r2SCAN+rVV10 run on Hf0.5Zr0.5O2:La,Ge (P21/c monoclinic), La on 12.5% and Ge on 6.25% of cation sites, compensating vacancies on 3.12% of O sites, fully relaxed Hf13Zr13La4Ge2O62 supercell, one special quasi-random structure finished: mean Born effective charge of La = 4.30 e, mean Born effective charge of Hf = 5.14 e, mean Born effective charge of Zr = 5.21 e, mean Born effective charge of Ge = 4.26 e, mean Born effective charge of O = -2.59 e
r2SCAN+rVV10 run on polar Pca2₁ Hf0.5Zr0.5O2 containing La on 6.25% of cation sites together with compensating O-site vacancies on 1.56% of O sites, (001) film, εxx = εyy = +1%, single SQS cell (Hf15Zr15La2O63) finished: mean Born effective charge of La = 4.29 e, mean Born effective charge of Hf = 5.23 e, mean Born effective charge of Zr = 5.29 e, mean Born effective charge of O = -2.64 e
r2SCAN+rVV10 run on tetragonal (P42/nmc) HfO2 with La on 6.25% of the cation sites and compensating vacancies on 1.56% of the O sites, clamped to the polar phase's (111) plane at 0% biaxial strain, in its own lowest orientation, one quasi-random Hf30La2O63 cell (remark: the tetragonal cell is distorted, and is tetragonal only on average) finished: mean Born effective charge of La = 4.22 e, mean Born effective charge of Hf = 5.21 e, mean Born effective charge of O = -2.61 e
r2SCAN+rVV10 run on monoclinic (P21/c) HfO2 with La on 12.5% of the cation sites, Ce on 6.25% of the cation sites and compensating vacancies on 3.12% of the O sites, stress-free, one quasi-random Hf26La4Ce2O62 cell finished: mean Born effective charge of La = 4.28 e, mean Born effective charge of Hf = 5.13 e, mean Born effective charge of Ce = 5.33 e, mean Born effective charge of O = -2.60 e
r2SCAN+rVV10 run on tetragonal (P42/nmc) Hf0.5Zr0.5O2 with La on 3.12% of the cation sites, Al on 3.12% of the cation sites and compensating vacancies on 1.56% of the O sites, stress-free, one quasi-random Hf15Zr15LaAlO63 cell (remark: the tetragonal cell is distorted, and is tetragonal only on average; the cell is held, and may deform if free) finished: mean Born effective charge of La = 4.17 e, mean Born effective charge of Hf = 5.28 e, mean Born effective charge of Zr = 5.37 e, mean Born effective charge of Al = 3.20 e, mean Born effective charge of O = -2.65 e
r2SCAN+rVV10 run on m-phase HfO2 (P21/c) containing lanthanum at 6.25% and molybdenum at 3.12% of all cations, fully relaxed Hf29La2MoO64 supercell, one special quasi-random structure finished: mean Born effective charge of La = 4.32 e, mean Born effective charge of Hf = 5.18 e, mean Born effective charge of Mo = 6.20 e, mean Born effective charge of O = -2.58 e
r2SCAN+rVV10 run on P21/c ZrO2 co-doped with 3.12% La on the cation sublattice and 1.56% Cl on the anion sublattice, fully relaxed Zr31LaO63Cl supercell, one special quasi-random structure finished: mean Born effective charge of La = 4.36 e, mean Born effective charge of Zr = 5.30 e, mean Born effective charge of O = -2.66 e, mean Born effective charge of Cl = -1.21 e
r2SCAN+rVV10 run on polar orthorhombic (Pca2_1) HfO2, La on 3.12% of cation sites, Gd on 3.12% of cation sites, compensating O vacancies on 1.56% of O sites, fully relaxed Hf30LaGdO63 supercell, one special quasi-random structure finished: mean Born effective charge of La = 4.24 e, mean Born effective charge of Hf = 5.18 e, mean Born effective charge of Gd = 4.03 e, mean Born effective charge of O = -2.60 e